First-principles data

Crystal	Space group	Case	Theory	Remark	Result
AuP5O13	P2_1, No. 4	-	r²SCAN+rVV10	-	ρ_calc 3.84 g cm⁻³; energy relative to competing phases 34 meV/atom; cohesive energy 5.06 eV/atom
AgPtO2 (silver platinum oxide)	Pmmm, No. 47	-	r²SCAN	-	ρ_calc 9.88 g cm⁻³; energy relative to competing phases 101 meV/atom; cohesive energy 3.94 eV/atom; electronic density of states at the Fermi level N(E_F) 0.42 per eV per atom
Sn8W8O33 (tin tungsten oxide)	P1, No. 1	-	r²SCAN+U	-	rigidity modulus 41 GPa; Young's modulus E 104 GPa
silver phosphate (Ag3PO4)	P-43n, No. 218	element: Ag, temperature: 600, vacancies: 0	PET-MAD corrected by r²SCAN, by classical dynamics	an upper limit	log D_tr (or upper bound) for Ag in the ideal lattice at T = 600 K -8.20 log₁₀ of cm²/s; log₁₀ of the MD-simulated 600 K Ag ionic conductivity σ (defect-free lattice, DFT-corrected machine-learning potential, may be an upper limit) -2.74 S/cm
MgZnSiO4	P4122	interstitial Au	the study of a defect (r²SCAN, against HSE06's band edges)	-	formation energy of the defect with the Fermi level at mid-gap, under growth conditions that favour it 5.80 eV; Au_i formation energy (E_F at midgap, elemental Au reference) 5.80 eV
La-Pd-Hg compound LaPd5Hg2	I4/mmm, No. 139	-	r²SCAN	-	ρ_calc 12.24 g cm⁻³; cohesive energy 3.66 eV/atom; electronic density of states at the Fermi level N(E_F) 0.42 per eV per atom
Ac3InO (actinium indium oxide)	Pm-3m, No. 221	(110) face	RPBE	-	E_ads(N) from RPBE -2.15 eV
Fe-Pt-Au compound Fe4Pt3Au	P4/mmm, No. 123	-	r²SCAN	-	calculated band gap 0.00 eV